Q: What does SevenNet-l3i5 (machine-learned potential) give for ScSbNi2O6 (R3) (remark: not the ground state)?
A: The frequency of the lowest Γ-point optical mode (negative values denote imaginary frequencies) is 154.5 cm^-1.

Q: What does GGA-PBEsol give for CuPt-ordered InAlP2 (at a pressure of 6 GPa)?
A: The frequency of the lowest Γ-point optical mode (negative values denote imaginary frequencies) is 60.33 cm^-1, the direction-averaged lattice contribution to the thermal conductivity at 300 K is 28.50 W/(m·K), the in-plane (⊥ c) lattice thermal conductivity at 300 K is 31.45 W/(m·K), the κph ∥ c at 300 K is 22.59 W/(m·K) and the mean κ_lat of the monoisotopic crystal at T = 300 K is 28.57 W/(m·K).

Task: estimate the HSE06 result for TiAuIn2 (P4/mmm) (-2.4% uniaxial deformation along [001]).
Answer: frequency of the lowest Γ-point optical mode (negative values denote imaginary frequencies) 54.33 cm^-1

Task: estimate the rVV10 result for Sn2TaSe4Te2 (C2/m) (+1% biaxial strain in the (001) plane).
Answer: frequency of the lowest Γ-point optical mode (negative values denote imaginary frequencies) -72.39 cm^-1

Q: What does HSE06 give for Ru3Al5 (P-6m2)?
A: The frequency of the lowest Γ-point optical mode (negative values denote imaginary frequencies) is 57.22 cm^-1.

Q: What does GGA-PBEsol give for KLi2Sb (Amm2)?
A: The frequency of the lowest Γ-point optical mode (negative values denote imaginary frequencies) is -25.18 cm^-1.

Task: estimate the HISS result for VRuNi2 (P4/mmm).
Answer: frequency of the lowest Γ-point optical mode (negative values denote imaginary frequencies) 164.2 cm^-1

Task: estimate the HSE06 result for In3AlAsSb3 (P3m1).
Answer: frequency of the lowest Γ-point optical mode (negative values denote imaginary frequencies) 31.42 cm^-1

Q: What does GGA-PBEsol give for TaVPd2Al2 (P-4m2)?
A: The frequency of the lowest Γ-point optical mode (negative values denote imaginary frequencies) is 132.9 cm^-1.

Q: What does GGA-PBEsol give for LiIrTe2 (P-3m1) (+6.75% shear strain between [11-20] and [1-100])?
A: The frequency of the lowest Γ-point optical mode (negative values denote imaginary frequencies) is 139.7 cm^-1.

Q: What does PET-OMat-S (machine-learned potential) give for Ti2NbSn (Cmcm)?
A: The frequency of the lowest Γ-point optical mode (negative values denote imaginary frequencies) is 90.38 cm^-1.

Task: estimate the r²SCAN result for Al2GeSe (I-42d).
Answer: frequency of the lowest Γ-point optical mode (negative values denote imaginary frequencies) 93.74 cm^-1, direction-averaged lattice contribution to the thermal conductivity at 300 K 22.55 W/(m·K), in-plane (⊥ c) lattice thermal conductivity at 300 K 22.73 W/(m·K), κph ∥ c at 300 K 22.19 W/(m·K) and mean κ_lat of the monoisotopic crystal at T = 300 K 24.07 W/(m·K)

Q: What does vdW-DF2 give for Co2AlSi (Fm-3m) (biaxially strained by -0.8% in the (110) plane)?
A: The frequency of the lowest Γ-point optical mode (negative values denote imaginary frequencies) is 207.1 cm^-1.

Q: What does GGA-PBEsol give for CsCl-type RhIn (biaxially strained by -1% in the (001) plane)?
A: The frequency of the lowest Γ-point optical mode (negative values denote imaginary frequencies) is 174.3 cm^-1.

Q: What does rVV10 give for TiSHI (R3m)?
A: The frequency of the lowest Γ-point optical mode (negative values denote imaginary frequencies) is 121.2 cm^-1.

Task: estimate the PET-OMAD-S+D3(BJ) (machine-learned potential) result for BaSeSO6 (R3) (biaxially strained by +0.8% in the (0001) plane).
Answer: frequency of the lowest Γ-point optical mode (negative values denote imaginary frequencies) 27.91 cm^-1